Simulation summary

When the (100) surface of ScTaCo2Bi2 [Pmn21] (8.6 Å film) is calculated with r2SCAN+rVV10, the E_vac − E_CBM is 4.00 eV.
We ran HISS on InAl2PSb2(11-20) [P3m1, no. 156] (6.4-Å-thick slab) (remark: doubtful: this k-mesh is coarse for a metal) and found that its E_vac − E_CBM is 4.64 eV.
When CdS(010) [Pmmn, no. 59] (6.4-Å-thick slab) is calculated with HSE06, the E_vac − E_CBM is 3.84 eV. In the lab, CdS (P63mc) shows an electron affinity of 4.5 eV (n-type).
We ran HSE12 on a (001) film of CsLiPbSe2 (about 10 Å thick (on the ordered crystal's own axes), with Rb for the outermost Cs) and found that its E_vac − E_CBM is 2.11 eV.
We ran r2SCAN on K6AsBi(11-20) [P-6m2, no. 187] (8.9-Å-thick slab) and found that its E_vac − E_CBM is 2.61 eV.
We ran HSE06 on MgAgCl3(001) [P2_1/m, no. 11] (17.7-Å-thick slab) and found that its E_vac − E_CBM is 3.38 eV.
When a two-dimensional structure of Hf2SnSe6 is calculated with HSEsol, the E_vac − E_CBM is 5.58 eV.
We ran HISS+SOC on the (100) surface of Al5P4Sb [I-4] (13.3 Å film) and found that its E_vac − E_CBM is 4.20 eV.